DFT results

HISS predicts that interstitial O in amorphous InGaZnO4 (cooled at 3 K/ps) (at a site where it rests at charge 0 as a peroxide ion, with O bonded to Ga at 2.02 Å, In at 2.22 Å, and O bonded to In at 2.16 Å, In at 2.24 Å) (remark: a learned potential made the glass; not checked against measurements, and a related check on crystals missed; a single hole may be bound too weakly; one site in one model) has an effective correlation energy U of -0.41 eV.
DD-PBE0 gives the O-site N dopant in amorphous InGaZnO (In/Ga/Zn = 5/1/6) (O site, first coordination shell in the undefected structure: 2 Zn (1.90, 1.93 Å) + 1 In (2.09 Å)) (remark: a learned potential made the glass; not checked against measurements, and a related check on crystals missed; a single hole may be bound too weakly; one site in one model) an effective correlation energy U of 0.29 eV.
DD-PBE0 gives O_i in a-In-Ga-O (In:Ga = 1:2) (at the position where it settles into a peroxide moiety at charge 0, one O bridging Ga atoms at 1.91 and 1.94 Å, the other bridging Ga atoms at 1.99 and 2.03 Å) (remark: a learned potential made the glass; not checked against measurements, and a related check on crystals missed; a single hole may be bound too weakly; one site in one model) an effective correlation energy U of -0.96 eV.
TASK predicts that a silicon dangling bond back-bonded to three nitrogen atoms near the interface of Si3N4 on polar GaN faces (Si3N4/GaN interface #2 (N-polar, (000-1)), 5.1 Å on the amorphous Si3N4 side) (remark: one site in one model; the same calculation in HSE06 missed its lab check) has an effective correlation energy U (negative for negative-U behavior), charge state 0 of 1.57 eV.
HISS predicts that O_i defect in amorphous In-Ga-Zn oxide, cation ratio In:Ga:Zn = 5:1:3 (at a site where it rests at charge 0 as a peroxide ion, with O bonded to Zn at 2.02 Å, Zn at 2.03 Å, In at 2.40 Å, and O bonded to In at 2.13 Å, In at 2.14 Å) (remark: a learned potential made the glass; not checked against measurements, and a related check on crystals missed; a single hole may be bound too weakly; one site in one model; includes a lasting rearrangement of the glass) has an effective correlation energy U of -1.11 eV.
HISS predicts that near-interfacial V_O in an amorphous ZrO2/Al2O3 bilayer, both layers amorphous (d = 5.7 Å from interface 1 into a-ZrO2, local coordination 3 × Zr) (remark: one site in one model; a lower structure may be missing; the same calculation in HSE06 missed its lab check) has an effective correlation energy U (negative for negative-U behavior), charge state +1 of 0.38 eV.
r2SCAN meta-GGA predicts that the O-site N dopant in amorphous InGaZnO (In/Ga/Zn = 1/4/1) (at the oxygen site whose three bonds to gallium measured 1.88, 1.89 and 2.00 Å before defect formation) (remark: a learned potential made the glass; not checked against measurements, and a related check on crystals missed; a single hole may be bound too weakly; one site in one model; may include the glass's own relaxation; includes a lasting rearrangement of the glass) has an effective correlation energy U of 0.07 eV.
HISS gives N on O's site in amorphous In-Zn oxide (In:Zn = 5:1) (at an O site originally bonded to Zn at 1.86 Å, Zn at 1.98 Å, In at 2.04 Å) (remark: a learned potential made the glass; not checked against measurements, and a related check on crystals missed; a single hole may be bound too weakly; one site in one model) an effective correlation energy U of 1.11 eV.
HISS predicts that O_i near the a-SiO2/a-InGaZnO4 interface (in the amorphous InGaZnO4 layer, 6.2 Å away from interface 2, +2 state bound to 1 In + 1 O + 1 Zn, -2 state to 2 Ga + 1 In + 1 Zn) (remark: one site in one model; includes a wider rearrangement of the stack; the defect moves or rebonds away from this site; not converged with the cell's size; its depth differs with its charge; the same calculation in HSE06 missed its lab check) has an effective correlation energy U (negative for negative-U behavior), charge state -1 of -1.26 eV.
HSE06 (relaxed in HSE06) gives O_i defect in amorphous In-Ga-Zn oxide, cation ratio In:Ga:Zn = 1:1:2 (site of a peroxide dumbbell at defect charge 0, one O lying 1.94 Å from Ga and 1.98 and 2.24 Å from two Zn, its partner 2.09 and 2.22 Å from two Zn) (remark: a learned potential made the glass; not checked against measurements, and a related check on crystals missed; one site in one model) an effective correlation energy U of -0.52 eV.
HSE06 hybrid DFT predicts that O_i in a-In-Ga-O (In:Ga = 1:1) (at a site where it rests at charge 0 as a peroxide ion, with O bonded to In at 2.19 Å, In at 2.24 Å, Ga at 2.33 Å, and O bonded to Ga at 1.87 Å, In at 2.36 Å) (remark: a learned potential made the glass; not checked against measurements, and a related check on crystals missed; a single hole may be bound too weakly; one site in one model) has an effective correlation energy U of -0.21 eV.
HSE06 (relaxed in HSE06) gives O_i defect in amorphous In-Ga-Zn oxide, cation ratio In:Ga:Zn = 2:3:1 (at a site where it rests at charge 0 as a peroxide ion, with O bonded to Ga at 1.95 Å, In at 2.11 Å, and O bonded to Ga at 2.09 Å, In at 2.17 Å, In at 2.27 Å) (remark: a learned potential made the glass; not checked against measurements, and a related check on crystals missed; one site in one model; a lower form of another sort isn't counted) an effective correlation energy U of -1.22 eV.
HSE06 (relaxed in HSE06) predicts that the O-site N dopant in amorphous InGaZnO (In/Ga/Zn = 2/2/1) (O site, first coordination shell in the undefected structure: 2 Ga (1.86, 1.92 Å) + 1 In (2.17 Å)) (remark: a learned potential made the glass; not checked against measurements, and a related check on crystals missed; one site in one model) has an effective correlation energy U of 0.15 eV.
r2SCAN meta-GGA predicts that a peroxide defect (q = +2) formed by hole self-trapping in amorphous Ga-Zn oxide with Ga:Zn = 2:1 (residing within a few Å of an O atom with states at the top of the valence band, original first shell: 1 Ga at 1.85 Å, 2 Zn at 1.91 and 1.94 Å) (remark: a learned potential made the glass; not checked against measurements, and a related check on crystals missed; a single hole may be bound too weakly; one site in one model; the holes would rather be in the valence band) has an effective correlation energy U of 0.40 eV.
r2SCAN meta-GGA predicts that an interstitial O2 molecule in a-InGaZnO of composition In:Ga:Zn = 2:1:1 (next to a cavity, relaxed structure at charge 0: triplet O2 bound to Zn through one O at 2.43 Å, second O not metal-bound) (remark: a learned potential made the glass; not checked against measurements, and a related check on crystals missed; one site in one model; in a larger cell the conduction band may take its electrons) has an effective correlation energy U of -0.86 eV.
HISS predicts that the carbon interstitial (C_i) in the vicinity of the SiO2–4H-SiC(1-100) interface (0.9 Å into the 4H-SiC from interface 1, bonded to 3 C at charge +2, bonded to 3 C + 1 Si at charge -4) (remark: one site in one model; includes a wider rearrangement of the stack; the defect moves or rebonds away from this site; the same calculation in HSE06 missed its lab check) has an effective correlation energy U (negative for negative-U behavior), charge state +1 of 1.23 eV and an effective correlation energy U (negative for negative-U behavior), charge state 0 of 1.27 eV.
HSE06 (relaxed in HSE06) gives O_i defect in amorphous In-Ga-Zn oxide, cation ratio In:Ga:Zn = 2:1:2 (at a site where it rests at charge 0 as a peroxide ion, with O bonded to Ga at 2.12 Å, In at 2.23 Å, and O bonded to Ga at 1.94 Å, Zn at 1.97 Å) (remark: a learned potential made the glass; not checked against measurements, and a related check on crystals missed; one site in one model; the glass itself moved as HSE06 relaxed it) an effective correlation energy U of -0.83 eV.
HISS gives an O vacancy near the interface of monoclinic HfO2(001) on amorphous SiO2 (in monoclinic HfO2, 0.7 Å from interface 1, at a 2-Hf coordinated site) (remark: one site in one model; the same calculation in HSE06 missed its lab check) an effective correlation energy U (negative for negative-U behavior), charge state +1 of 0.68 eV.
HISS gives a Si dangling bond (backed by three Si, a centre of the Pb family) near the interface of SiO2 on Si(001) under 1.5% biaxial tension (0.9 Å into the Si from interface 1) (remark: one site in one model; the same calculation in HSE06 failed its lab check) an effective correlation energy U (negative for negative-U behavior), charge state 0 of 1.15 eV.
HSE06 hybrid DFT predicts that N on O's site in amorphous In-Zn oxide (In:Zn = 2:1) (at an O site originally bonded to Zn at 1.87 Å, In at 2.04 Å, Zn at 2.05 Å) (remark: a learned potential made the glass; not checked against measurements, and a related check on crystals missed; a single hole may be bound too weakly; one site in one model) has an effective correlation energy U of 0.18 eV.
HSE06 hybrid DFT predicts that near-interfacial V_O in an amorphous ZrO2/SiO2 bilayer, both layers amorphous (0.3 Å deep in the a-ZrO2 layer measured from interface 1, bonded to 1 Si and 1 Zr) (remark: one site in one model; a lower structure may be missing; this method missed its lab check) has an effective correlation energy U (negative for negative-U behavior), charge state +1 of -1.65 eV.
HISS gives interstitial O in amorphous In-Ga-Zn oxide (In:Ga:Zn = 4:1:1) (at a site where it rests at charge 0 as a peroxide ion, with O bonded to Ga at 1.89 Å, In at 2.26 Å, and O bonded to Zn at 1.98 Å, In at 2.21 Å, Ga at 2.21 Å) (remark: a learned potential made the glass; not checked against measurements, and a related check on crystals missed; a single hole may be bound too weakly; one site in one model; includes a lasting rearrangement of the glass) an effective correlation energy U of 0.23 eV.
HSE06 hybrid DFT gives near-interfacial V_O in an amorphous Al2O3/SiO2 bilayer, both layers amorphous (d = 5.2 Å from interface 1 into a-Al2O3, local coordination 4 × Al) (remark: one site in one model; a nearby site is lower; a lower state of another sort isn't counted; includes a wider rearrangement of the stack; not converged with the cell's size; a lower structure may be missing; this method missed its lab check) an effective correlation energy U (negative for negative-U behavior), charge state +1 of -0.85 eV.
HISS predicts that H_i near the a-Al2O3/a-In3GaZn2O8 interface (on the a-Al2O3 side, 0.5 Å from interface 2, bonds: 1 O at charge +1, 1 In and 1 Zn at charge -1) (remark: one site in one model; its depth differs with its charge; the same calculation in HSE06 missed its lab check) has an effective correlation energy U (negative for negative-U behavior), charge state 0 of -4.96 eV.